DFT results

Within r2SCAN+rVV10, hexafluorobutadiene adsorbed on hydroxylated β-Ga2O3(010), with 5.8 terminal OH and 5.8 bridging OH per nm² (coverage 0.73 per nm², intact) is found to have a deformation energy of the surface of 0.06 eV, a deformation energy of the adsorbate of 0.02 eV, an interaction energy of the deformed adsorbate and surface of -0.76 eV and a nonlocal dispersion term of the adsorption energy of -0.38 eV.
The Pt$_{Al}$ defect in Al$_7$BN$_8$ in Cm, monoclinic (an ordered alloy, on the 4b site with 4 N neighbours at a mean 1.90 Å) was studied in DD-RSH-CAM (remark: spin-orbit coupling matters here, and is left out; less sure for a partly filled d or f shell), where its transition level above valence band (+1/0) equals 2.44 eV, its transition level below conduction band (+1/0) equals 3.46 eV, its transition level above valence band (0/-1) equals 3.09 eV, its transition level below conduction band (0/-1) equals 2.80 eV, its transition level above valence band (-1/-3) equals 4.03 eV and its transition level below conduction band (-1/-3) equals 1.86 eV.
Within r2SCAN+rVV10, N2 adsorbed on fluorinated anatase TiO2(101), with 5.2 terminal F and 5.2 bridging F per nm² (coverage 0.86 per nm², intact) (remark: not checked against measurements) is found to have an adsorption energy (negative if bound) of -0.13 eV.
The Sn$_{Zn}$ defect in ordered Mg$_{0.25}$Zn$_{0.75}$Se in P-43m, cubic (an ordered alloy, with the pure elements as reservoirs) was studied in r2SCAN with HSE06 band edges (remark: not checked against measurements), where its formation energy with Fermi level in mid gap equals 1.93 eV and its most stable charge with Fermi level in mid gap equals 1 e.
The (N$_{O}$–Na$_{i}$) defect complex in alpha-quartz silicon dioxide in P3$_2$21, trigonal (charge -1, spin 1/2, about C1 symmetry, nucleus: N with 2 Si at 1.62 to 1.63 Å and 1 Na at 2.28 Å, part of the defect, 4.49 Å from the atom with the most spin) was studied in DD-PBE0 on HSE06 geometries (remark: this charge is never the stable one), where its isotropic ¹⁴N hyperfine coupling a equals 0.72 MHz, its axial ¹⁴N hyperfine coupling b (A∥ = a + 2b) equals 0.23 MHz, its quadrupole coupling eQVzz/h of ¹⁴N equals 1.32 MHz and its net spin on the atom (in its Voronoi cell) equals 0.003 electrons.
Within PBEsol on HSE06 geometries, Au on Mg's site in MgO in Fm-3m (charge +2, spin 1/2, about D4h symmetry, nucleus: Mg with 6 O at 2.05 to 2.18 Å, 3.04 Å from the atom with the most spin, mean of 8 alike) is found to have a quadrupole coupling eQVzz/h of ²⁵Mg of 2.48 MHz and a net spin on the atom (in its Voronoi cell) of -0.002 electrons.
CH$_2$ substituting for N in freestanding monolayer h-BN was studied in rev-vdW-DF2 (remark: the same atoms are lower as another defect; the conduction band edge is a weakly bound state; such values missed their lab check), where its transition level below conduction band (+1/0) equals 2.88 eV and its transition level below conduction band (0/-1) equals 2.31 eV.
Within PW6B95-D3(BJ)//ωB97X-D3(BJ), the gas-phase abstraction Cu(Me-amd) + H → Cu(CH3NC(CH3)NCH2) + H2 (Me-amd: N,N'-dimethylacetamidinate) (remark: the same calculation in ωB97M-V missed its lab check on transition metals' reaction enthalpies) is found to have a reaction enthalpy at 298 K of -110.1 kJ/mol.